## 4H-silicon carbide, F_C-Sc_Si associate, 4H phase, S = 1/2 center at the Si h site and C k site, net charge -1 e, local symmetry close to Cs
r2SCAN on HSE06 geometries results
spin population summed over all C atoms: 0.21 electrons
spin population summed over all F atoms: 0.05 electrons
spin population summed over all Sc atoms: 0.21 electrons
spin population summed over all Si atoms: 0.53 electrons

## carbon (C) (Fd-3m), Cd_C defect, q = -1, S = 1/2, approximately C_3v symmetry
r2SCAN on HSE06 geometries results
spin population summed over all C atoms: 0.89 electrons
spin population summed over all Cd atoms: 0.12 electrons